First-principles data

According to HISS, monoclinic TiZrPb₂O₆ in Cm, #8 (-3% (010) biaxial strain) (remark: without LO-TO splitting) has a highest zone-center phonon frequency of 824 cm⁻¹.
According to PET-OMAD-S (machine-learned potential), trigonal AlZr₃CN in P3̄m1, #164 (remark: without LO-TO splitting) has a highest zone-center phonon frequency of 604 cm⁻¹.
According to DFT (PBEsol), tetragonal Y₃Mg₅ in I4/mmm, #139 (remark: without LO-TO splitting) has a highest zone-center phonon frequency of 237 cm⁻¹.
At the DFT (r2SCAN) level, BaSb2Al2O7 in R32 (remark: without LO-TO splitting) shows a highest zone-center phonon frequency of 995 cm⁻¹.
According to DFT (PBEsol), Au3VTe4 in P-43m (on the lattice of Ag3VTe4) (remark: without LO-TO splitting) has a highest zone-center phonon frequency of 243 cm⁻¹.
At the DFT (r2SCAN) level, tetragonal AgIrCo in I4mm, #107 (remark: without LO-TO splitting) shows a highest zone-center phonon frequency of 241 cm⁻¹.
According to hybrid DFT (HSE06), ScMo2Al4 in I4/mmm (remark: without LO-TO splitting) has a highest zone-center phonon frequency of 434 cm⁻¹.
According to SevenNet-0 (machine-learned potential), orthorhombic Mo₆B₃C in Amm2, #38 (-0.5% (001) biaxial strain) (remark: without LO-TO splitting) has a highest zone-center phonon frequency of 642 cm⁻¹.
At the DFT (r2SCAN) level, GeSi4C4Sn in I-4 (remark: without LO-TO splitting) shows a highest zone-center phonon frequency of 763 cm⁻¹.
According to PET-OMAD-S (machine-learned potential), ReB2-type RuB₂ (remark: without LO-TO splitting) has a highest zone-center phonon frequency of 720 cm⁻¹.
At the PET-OMAD-S (machine-learned potential) level, Y2PtAg in Amm2 (remark: without LO-TO splitting) shows a highest zone-center phonon frequency of 182 cm⁻¹.
At the PET-OMAD-S+D3(BJ) (machine-learned potential) level, WMo3Se8 in P-6m2 (-1.5% uniaxial strain along [11-20]) (remark: without LO-TO splitting) shows a highest zone-center phonon frequency of 360 cm⁻¹.
According to DFT (PBEsol), hexagonal HfSe in P6̄m2, #187 (lattice fixed to that of TiSe) (remark: without LO-TO splitting) has a highest zone-center phonon frequency of 291 cm⁻¹.
According to DFT (r2SCAN), AgHg2BSe4 in I-4 (remark: without LO-TO splitting) has a highest zone-center phonon frequency of 531 cm⁻¹.
According to PET-OMat-S (machine-learned potential), rhombohedral NiLaGe₂ in R3̄m, #166 (remark: without LO-TO splitting) has a highest zone-center phonon frequency of 215 cm⁻¹.
According to hybrid DFT (HSE06), monoclinic Cd₂Cs₂SPo₂ in C2/m, #12 (+3% [001] uniaxial strain) (remark: without LO-TO splitting) has a highest zone-center phonon frequency of 308 cm⁻¹.
According to DFT (r2SCAN), orthorhombic NiSi₂P₃ in Imm2, #44 (+2% [100] uniaxial strain) (remark: without LO-TO splitting) has a highest zone-center phonon frequency of 512 cm⁻¹.
According to DFT (r2SCAN), cubic NiNb₃ in Pm3̄n, #223 (remark: without LO-TO splitting) has a highest zone-center phonon frequency of 291 cm⁻¹.
At the hybrid DFT (HSE06) level, orthorhombic SnGeSi₆ in Pmm2, #25 (strained +1.5% in shear between [010] and [001]) (remark: without LO-TO splitting) shows a highest zone-center phonon frequency of 495 cm⁻¹.
According to PET-OMat-S (machine-learned potential), tetragonal Al₃Ru₂ in I4/mmm, #139 (remark: without LO-TO splitting) has a highest zone-center phonon frequency of 386 cm⁻¹.
At the hybrid DFT (HSE06) level, SrNi2Al in R-3m (remark: without LO-TO splitting) shows a highest zone-center phonon frequency of 335 cm⁻¹.
At the PET-OMat-S (machine-learned potential) level, tetragonal SnFeLa₃ in P4mm, #99 (remark: without LO-TO splitting) shows a highest zone-center phonon frequency of 169 cm⁻¹.
According to hybrid DFT (HSE06), tetragonal Ag₄Sr in I4/mmm, #139 (remark: without LO-TO splitting) has a highest zone-center phonon frequency of 172 cm⁻¹.
According to hybrid DFT (HSE06), tetragonal AlPd₆Ta in P4/mmm, #123 (remark: without LO-TO splitting) has a highest zone-center phonon frequency of 226 cm⁻¹.